{"compound": "A15 Ti3Ir", "space_group": "Pm-3n", "system": "+2% uniaxial strain along [001], other dimensions held", "method": "hybrid DFT (HSE06)", "density of states within about 0.2 eV of the Fermi energy [states/eV per atom]": 0.796, "energy difference ΔE with respect to the unstrained lattice [meV atom⁻¹]": 2.643, "longitudinal stress in uniaxial tension (+) or compression (−) [GPa]": 2.920}
{"compound": "Ta3Zr2Fe2", "space_group": "C2/m", "system": "+2.4% biaxial strain in the (001) plane", "method": "vdW-DF2", "density of states within about 0.2 eV of the Fermi energy [states/eV per atom]": 1.036}
{"compound": "scandium phosphide", "space_group": "P-6m2, #187", "system": "under uniaxial strain of -3% in the [11-20] direction", "method": "CHGNet 0.3.0 (machine-learned potential)", "energy difference ΔE with respect to the unstrained lattice [meV atom⁻¹]": 4.817, "longitudinal stress in uniaxial tension (+) or compression (−) [GPa]": -2.425}
{"compound": "Mn2FePt2CoAl2", "space_group": "P-4m2", "method": "DFT-PBEsol", "density of states within about 0.2 eV of the Fermi energy [states/eV per atom]": 0.408, "spin polarisation of the electronic states near the Fermi level [%]": 90.44, "G_VRH [GPa]": 76.50, "Young's modulus E in the Hill approximation [GPa]": 204.5, "C11 [GPa]": 348.8, "C12 [GPa]": 89.12}
{"compound": "Cd5MgSe4Te2", "space_group": "P3m1", "method": "PBE0", "calculated smallest direct gap [eV]": 1.710}
{"compound": "Bi2Ge2S7", "space_group": "C2/m, #12", "method": "MACE-MPA-0 (machine-learned potential)", "lowest ω_opt(Γ) (< 0 if imaginary) [cm^-1]": -147.8}
{"compound": "AlF3Nb", "space_group": "Pm-3m, #221", "method": "rev-vdW-DF2", "remark": "doubtful: it includes the strain energy of another functional's geometry", "formation energy from the elements [eV atom⁻¹]": -1.56}
{"compound": "GaIn4Sb5", "space_group": "R-3m, #166", "method": "DFT (r2SCAN)", "formation energy from the elements [eV atom⁻¹]": -0.02}
{"compound": "La2MnPt3As4", "space_group": "P-4m2", "system": "spins alternating (001) planes", "method": "DFT-PBEsol", "density of states within about 0.4 eV of the Fermi energy [states/eV per atom]": 0.510, "highest spin moment of any atom [μ_B]": 3.373, "energy relative to the FM-initialized state [meV per Mn atom]": -8.50}
{"compound": "Pt3Rh", "space_group": "P4/nmm, #129", "method": "PET-OMat-S (machine-learned potential)", "formation energy from the elements [eV atom⁻¹]": -0.02}
{"compound": "SbSe2", "space_group": "C2/m, #12", "method": "HSE12", "calculated smallest direct gap [eV]": 1.511}
{"compound": "Al2CuIr", "space_group": "Cmme, #67", "method": "DFT-PBEsol", "formation energy from the elements [eV atom⁻¹]": -0.66}
{"compound": "O2Pb2Se2Zr", "space_group": "I4/mmm, #139", "method": "DFT-PBEsol", "mean atomic volume [Å³/atom]": 19.9}
{"compound": "CuPtTiW", "space_group": "Pm, #6", "method": "r²SCAN+rVV10", "calculated band gap [eV]": 0.00}
{"compound": "Ti4NiRh", "space_group": "P4/mmm", "method": "SevenNet-0 (machine-learned potential)", "compression modulus [GPa]": 172}
{"compound": "BeSe2", "space_group": "C2/m, #12", "system": "at 2 gigapascals", "method": "hybrid DFT (HSE06)", "remark": "doubtful", "mean atomic volume [Å³/atom]": 18.3}
{"compound": "PbHg2ZnTe4", "space_group": "P-4m2", "method": "HSE12", "calculated smallest direct gap [eV]": 1.335}
{"compound": "MoTa5W4", "space_group": "P4/mmm, #123", "system": "+3% strain along [110], no Poisson relaxation", "method": "DFT-PBEsol", "density of states within about 0.2 eV of the Fermi energy [states/eV per atom]": 0.684, "energy difference ΔE with respect to the unstrained lattice [meV atom⁻¹]": 16.03, "longitudinal stress in uniaxial tension (+) or compression (−) [GPa]": 10.10}
{"compound": "Cs3F6Rh", "space_group": "R-3, #148", "method": "PET-MAD-S 1.6 (machine-learned potential)", "remark": "without LO-TO splitting", "top zone-centre optical mode [cm^-1]": 515}
{"compound": "Cu3AuSn6", "space_group": "R-3m", "method": "OFR2", "density of states within about 0.2 eV of the Fermi energy [states/eV per atom]": 0.415}
{"compound": "infinite-layer LaNiO2", "system": "at 10 gigapascals", "method": "OFR2", "calculated band gap [eV]": 0.00}
{"compound": "Bi2SnZn", "space_group": "Pmmn, #59", "method": "hybrid DFT (HSE06)", "calculated band gap [eV]": 0.00}
{"compound": "C20H10N4S2", "space_group": "P-1", "method": "rVV10", "calculated band gap [eV]": 0.61}
{"compound": "InZrN2", "space_group": "Fd-3m", "method": "DFT (r2SCAN)", "mean atomic volume [Å³/atom]": 12.5}